single Al adatom on monolayer MoS2 under 1.5% of biaxial tension
functional: r2SCAN+rVV10
remark: may depend on the cell and k-mesh
distance to the nearest S atom (at the easiest hop's saddle): 2.53 Å
height above the clean surface's outermost atom (at the easiest hop's saddle): 1.90 Å
Bader charge (at the easiest hop's saddle): 0.96 e
magnitude of its Hirshfeld spin moment (at the easiest hop's saddle): 0.01 μB